formula & system & theory & remark & ΔE$_{B}$(O 1s, initial state) with respect to the pristine-film O average [eV] & initial-state contribution to the O 1s binding energy shift, referenced to the same atom with no defect present [eV] \\
\hline
amorphous form of InGaZnO$_{4}$ & O atom (bonded to 1 In and 3 Zn; 2.46 Å from the defect) at interstitial H (charge -1; as H on metal; nearest metals Zn at 1.6 Å, Ga at 1.7 Å, Zn at 3.0 Å, Zn at 3.2 Å and Ga at 3.3 Å) & r²SCAN & not checked against measurements; a learned potential made the glass; usually not the lowest form at this charge; without the cell's charged background, about 0.2 eV higher per unit of positive charge; with the core hole its sign may differ & -0.01 & -0.33 \\